Within r2SCAN+rVV10, a shorted capacitor of tetragonal (P4mm) BaTiO3 (001) between Ru(0001) electrodes (11 cation planes thick, ending in TiO2, hcp Ru strained to fit the film, abrupt single-domain model, planes counted from the interface that the polarization points away from) (remark: not checked against measurements) is found to have a density of states at the Fermi level in cation plane 7 of 0.33 per eV per cation, a density of states at the Fermi level in cation plane 8 of 0.0041 per eV per cation, a density of states at the Fermi level in cation plane 9 of 0.31 per eV per cation, a density of states at the Fermi level in cation plane 10 of 0.0073 per eV per cation and a density of states at the Fermi level in cation plane 11 of 0.31 per eV per cation.